Computed values

We ran r2SCAN meta-GGA on a neutral Sc-on-Hf antisite (site 2 of 2) in Sc2Hf3NbN6 (C2/m) (36-atom cell) and found that its density of states N(E) averaged over approximately EF ± 0.4 eV is 0.253 states/eV per atom. When Rh-site Cu (site 2 of 2) in La8Rh5Ag (I-4, tetragonal) (substituted fraction x = 1/10) is calculated with r2SCAN+SOC, the density of states N(E) averaged over approximately EF ± 0.4 eV is 0.709 states/eV per atom. We ran DFT (PBEsol) on Fe6AlGa2B6 (C2/m, monoclinic) and found that its density of states N(E) averaged over approximately EF ± 0.4 eV is 0.501 states/eV per atom, its DOS spin polarization near EF is -10.92 %, its largest local magnetic moment (spin contribution) is 1.252 Bohr magnetons and its Fe2AlB2–Fe2GaB2 mixing energy (Cmmm endmembers as reference) is -1.413 meV atom⁻¹. We ran r2SCAN+SOC on CaPd2P2 (P2/m, monoclinic) and found that its density of states N(E) averaged over approximately EF ± 0.4 eV is 0.340 states/eV per atom. When a neutral Ir antisite on the Si site (next to 1 Ir, 7 Ru and 6 Si) in Ru7IrSi8 (Fmmm, orthorhombic) (cell size N_atoms = 32) is calculated with r2SCAN meta-GGA (remark: doubtful), the density of states N(E) averaged over approximately EF ± 0.4 eV is 0.385 states/eV per atom. When Sc4Au2HgAl (C2/m, monoclinic) is calculated with r2SCAN+D3(BJ), the density of states N(E) averaged over approximately EF ± 0.4 eV is 0.686 states/eV per atom. We ran optB88-vdW on WMo4N5 (P-6m2, hexagonal) and found that its density of states N(E) averaged over approximately EF ± 0.4 eV is 0.574 states/eV per atom. When NiCu5 (Amm2, orthorhombic) is calculated with HSE06 hybrid DFT, the density of states N(E) averaged over approximately EF ± 0.4 eV is 0.284 states/eV per atom. We ran DFT (PBEsol) on Zn-site In in Rh3Zn (I4/mmm, tetragonal) (substituted fraction x = 1/8) and found that its density of states N(E) averaged over approximately EF ± 0.4 eV is 0.881 states/eV per atom. When Se-site Bi (site 4 of 4) in Pt4SSe4Te3 (P1, triclinic) (substituted fraction x = 1/8) is calculated with HSE06 hybrid DFT (remark: doubtful: the average over energy may be far from the value at the Fermi level itself, and can even change the other way), the density of states N(E) averaged over approximately EF ± 0.4 eV is 0.193 states/eV per atom. When Ta-site Hf (site 2 of 2) in Ta2WMoN4 (P2/m, monoclinic) (substituted fraction x = 1/8) is calculated with r2SCAN meta-GGA, the density of states N(E) averaged over approximately EF ± 0.4 eV is 0.368 states/eV per atom. When Ba2Pt6AlP (R-3m, rhombohedral) is calculated with HSE06 hybrid DFT, the density of states N(E) averaged over approximately EF ± 0.4 eV is 0.286 states/eV per atom. When Rh-site Pd (site 2 of 2) in RhSi2 (C2/m, monoclinic) (substituted fraction x = 1/12) is calculated with r2SCAN meta-GGA (remark: doubtful), the density of states N(E) averaged over approximately EF ± 0.4 eV is 0.222 states/eV per atom. We ran r2SCAN meta-GGA on Pb substituting for Sn (site 5 of 7) in Ni6Sn7Bi (Pm) (1 in 14) and found that its density of states N(E) averaged over approximately EF ± 0.4 eV is 0.427 states/eV per atom. We ran GFN1-xTB (tight binding) on a neutral S vacancy (next to 2 Mo and 1 W) in WTiMo2S8 (Pmm2, orthorhombic) (cell size N_atoms = 24) (remark: doubtful: it relaxed to a cell whose proportions differ from the given one's by over 8%) and found that its density of states N(E) averaged over approximately EF ± 0.4 eV is 0.466 states/eV per atom. We ran HSE06 hybrid DFT on a neutral W antisite on the Mo site in Zr2WMoC4 (P2/m, monoclinic) (cell size N_atoms = 32) and found that its density of states N(E) averaged over approximately EF ± 0.4 eV is 0.237 states/eV per atom. When Au3Sn (Cmcm, orthorhombic) is calculated with r2SCAN meta-GGA, the density of states N(E) averaged over approximately EF ± 0.4 eV is 0.369 states/eV per atom. When Sb-site Cd in Ti2PSb (P63/mmc, hexagonal) (with 12.5% cadmium) is calculated with DFT (PBEsol), the density of states N(E) averaged over approximately EF ± 0.4 eV is 0.546 states/eV per atom. We ran DFT (PBEsol) on Mg4Ga2N (I41/amd, tetragonal) and found that its density of states N(E) averaged over approximately EF ± 0.4 eV is 0.164 states/eV per atom. We ran DFT (PBEsol) on a neutral Mn antisite on the Al site in V3Mn2Al2 (R-3m, rhombohedral) (cell size N_atoms = 28) and found that its density of states N(E) averaged over approximately EF ± 0.4 eV is 0.812 states/eV per atom, its DOS spin polarization near EF is -8.77 %, its total spin moment per cell is 1.408 Bohr magnetons and its largest local magnetic moment (spin contribution) is 0.963 Bohr magnetons. When Pt-site Ag in Cu3Au-type Pt3In (substituted fraction x = 1/24) is calculated with DFT (PBEsol), the density of states N(E) averaged over approximately EF ± 0.4 eV is 0.663 states/eV per atom. When a neutral Si vacancy in Ti5Si3O (P63/mcm, hexagonal) (cell size N_atoms = 36) is calculated with DFT (PBEsol), the density of states N(E) averaged over approximately EF ± 0.4 eV is 0.616 states/eV per atom. We ran DFT (PBEsol) on a neutral F interstitial in In2Ga2N3As (Cm, monoclinic) (cell size N_atoms = 32) and found that its density of states N(E) averaged over approximately EF ± 0.4 eV is 0.074 states/eV per atom. When Nb-site Mo in C15 NbCo2 (substituted fraction x = 1/8) is calculated with DFT (PBEsol), the density of states N(E) averaged over approximately EF ± 0.4 eV is 1.552 states/eV per atom. We ran rev-vdW-DF2 on antiperovskite MgCo3C (Pm-3m) and found that its density of states N(E) averaged over approximately EF ± 0.4 eV is 0.908 states/eV per atom, its DOS spin polarization near EF is -26.23 % and its largest local magnetic moment (spin contribution) is 0.379 Bohr magnetons. We ran DFT (PBEsol) on RuPd7Pt (Imm2, orthorhombic) (remark: doubtful) and found that its density of states N(E) averaged over approximately EF ± 0.4 eV is 1.460 states/eV per atom, its largest local magnetic moment (spin contribution) is 1.403 Bohr magnetons and its RuPt8–RuPd8 mixing energy (I4/mmm endmembers as reference) is -5.776 meV atom⁻¹. We ran HSE06 hybrid DFT on Hf7ZrN6 (Pm) and found that its density of states N(E) averaged over approximately EF ± 0.4 eV is 0.245 states/eV per atom. When CaY3 (P63/mmc, hexagonal) is calculated with rMS-RPBEl, the density of states N(E) averaged over approximately EF ± 0.4 eV is 1.838 states/eV per atom. We ran r2SCAN+D3(BJ) on a neutral Te vacancy (next to 2 Ti and 1 Zr) in ZrTiTe4 (P2/m, monoclinic) (cell size N_atoms = 24) and found that its density of states N(E) averaged over approximately EF ± 0.4 eV is 0.466 states/eV per atom. When a neutral Sb antisite on the Mg site (site 2 of 5) in Mg15Sb (P-6m2, hexagonal) (cell size N_atoms = 48) is calculated with r2SCAN meta-GGA, the density of states N(E) averaged over approximately EF ± 0.4 eV is 0.392 states/eV per atom. When Ni-site Pt in Ni2Si3 (P63/mmc, hexagonal) (substituted fraction x = 1/12) is calculated with r2SCAN+rVV10, the density of states N(E) averaged over approximately EF ± 0.4 eV is 0.261 states/eV per atom. When Sb substituting for Sn in Ag5InSn (P4/mmm) (1 in 4) is calculated with r2SCAN meta-GGA, the density of states N(E) averaged over approximately EF ± 0.4 eV is 0.332 states/eV per atom.